First-principles data

formula  case  method  remark  result
amorphous form of In2O3  hydroxyl's H at interstitial H (charge +1)  r2SCAN  such values missed their lab check, which had only other elements; a learned potential made the glass; some sites aren't minima in HSE06; some sites include a lasting rearrangement of the glass  size of the quadrupole coupling C_Q of ²H (mean over 29 sites) 0.237 MHz; size of the quadrupole coupling C_Q of ²H (lowest of 29 sites) 0.108 MHz; size of the quadrupole coupling C_Q of ²H (highest of 29 sites) 0.298 MHz; scatter (1σ) of the size of the quadrupole coupling C_Q of ²H (over 29 sites) 0.046 MHz; size of the quadrupole coupling C_Q of ²H (mean over the 6 sites where its O is bonded to 2 In) 0.233 MHz; size of the quadrupole coupling C_Q of ²H (mean over the 22 sites where its O is bonded to 3 In) 0.237 MHz
amorphous multicomponent oxide with In, Ga and Zn cations in a mole ratio of 3:2:1  H on metal at an O vacancy holding two H (charge 0)  LAK on r2SCAN geometries  such values missed their lab check, which had only other elements; a learned potential made the glass; some sites include a lasting rearrangement of the glass  size of the quadrupole coupling C_Q of ²H (mean over 16 sites) 0.074 MHz; size of the quadrupole coupling C_Q of ²H (lowest of 16 sites) 0.049 MHz; size of the quadrupole coupling C_Q of ²H (highest of 16 sites) 0.111 MHz; scatter (1σ) of the size of the quadrupole coupling C_Q of ²H (over 16 sites) 0.015 MHz; size of the quadrupole coupling C_Q of ²H (mean over the 3 sites where it's bonded to 1 Ga and 1 Zn) 0.084 MHz; size of the quadrupole coupling C_Q of ²H (mean over the 6 sites where it's bonded to 1 In and 1 Ga) 0.069 MHz
amorphous indium gallium oxide with an atomic In:Ga ratio of 1:1  hydroxyl's H at interstitial H (charge -1; with two electrons trapped on metals)  r2SCAN  such values missed their lab check, which had only other elements; a learned potential made the glass; some sites may ionize in a larger cell; some sites aren't minima in HSE06; most sites include a lasting rearrangement of the glass; most sites are probably less stable than at charge +1  size of the quadrupole coupling C_Q of ²H (mean over the 7 sites where its O is bonded to 3 In) 0.237 MHz; size of the quadrupole coupling C_Q of ²H (mean over the 7 sites where its O is bonded to 1 In and 1 Ga) 0.235 MHz
amorphous multicomponent oxide with In, Ga and Zn cations in a mole ratio of 2:1:1  H on metal at interstitial H (charge -1)  LAK on r2SCAN geometries  such values missed their lab check, which had only other elements; a learned potential made the glass; some sites aren't minima in HSE06; some sites include a lasting rearrangement of the glass; most sites probably have a lower form  size of the quadrupole coupling C_Q of ²H (mean over 32 sites) 0.061 MHz; size of the quadrupole coupling C_Q of ²H (lowest of 32 sites) 0.032 MHz; size of the quadrupole coupling C_Q of ²H (highest of 32 sites) 0.087 MHz; scatter (1σ) of the size of the quadrupole coupling C_Q of ²H (over 32 sites) 0.015 MHz; size of the quadrupole coupling C_Q of ²H (mean over the 4 sites where it's bonded to 1 In) 0.059 MHz; size of the quadrupole coupling C_Q of ²H (mean over the 7 sites where it's bonded to 2 In) 0.063 MHz
amorphous multicomponent oxide with In, Ga and Zn cations in a mole ratio of 1:3:2  hydroxyl's H at interstitial H (charge +1)  LAK on r2SCAN geometries  such values missed their lab check, which had only other elements; a learned potential made the glass; some sites include a lasting rearrangement of the glass  size of the quadrupole coupling C_Q of ²H (mean over 35 sites) 0.241 MHz; size of the quadrupole coupling C_Q of ²H (lowest of 35 sites) 0.161 MHz; size of the quadrupole coupling C_Q of ²H (highest of 35 sites) 0.298 MHz; scatter (1σ) of the size of the quadrupole coupling C_Q of ²H (over 35 sites) 0.041 MHz; size of the quadrupole coupling C_Q of ²H (mean over the 3 sites where its O is bonded to 2 Ga) 0.225 MHz; size of the quadrupole coupling C_Q of ²H (mean over the 5 sites where its O is bonded to 1 Ga and 1 Zn) 0.257 MHz
amorphous indium zinc oxide with an atomic In:Zn ratio of 1:5  hydroxyl's H at interstitial H (charge +1)  HSE06 on r2SCAN geometries  such values missed their lab check, which had only other elements; a learned potential made the glass; some sites include a lasting rearrangement of the glass  size of the quadrupole coupling C_Q of ²H (mean over 27 sites) 0.224 MHz; size of the quadrupole coupling C_Q of ²H (lowest of 27 sites) 0.128 MHz; size of the quadrupole coupling C_Q of ²H (highest of 27 sites) 0.310 MHz; scatter (1σ) of the size of the quadrupole coupling C_Q of ²H (over 27 sites) 0.057 MHz; size of the quadrupole coupling C_Q of ²H (mean over the 6 sites where its O is bonded to 1 In and 2 Zn) 0.218 MHz; size of the quadrupole coupling C_Q of ²H (mean over the 19 sites where its O is bonded to 3 Zn) 0.228 MHz
amorphous indium gallium oxide with an atomic In:Ga ratio of 2:1  hydroxyl's H at interstitial H (charge +1)  LAK on r2SCAN geometries  such values missed their lab check, which had only other elements; a learned potential made the glass; some sites include a lasting rearrangement of the glass  size of the quadrupole coupling C_Q of ²H (mean over the 11 sites where its O is bonded to 3 In) 0.208 MHz; size of the quadrupole coupling C_Q of ²H (mean over the 3 sites where its O is bonded to 1 In and 1 Ga) 0.213 MHz; size of the quadrupole coupling C_Q of ²H (mean over the 7 sites where its O is bonded to 1 In and 2 Ga) 0.204 MHz
amorphous multicomponent oxide with In, Ga and Zn cations in a mole ratio of 3:1:2  hydroxyl's H at interstitial H (charge +1)  LAK on r2SCAN geometries  such values missed their lab check, which had only other elements; a learned potential made the glass; some sites aren't minima in HSE06; some sites include a lasting rearrangement of the glass  size of the quadrupole coupling C_Q of ²H (mean over 29 sites) 0.239 MHz; size of the quadrupole coupling C_Q of ²H (lowest of 29 sites) 0.099 MHz; size of the quadrupole coupling C_Q of ²H (highest of 29 sites) 0.306 MHz; scatter (1σ) of the size of the quadrupole coupling C_Q of ²H (over 29 sites) 0.050 MHz; size of the quadrupole coupling C_Q of ²H (mean over the 9 sites where its O is bonded to 2 In and 1 Zn) 0.237 MHz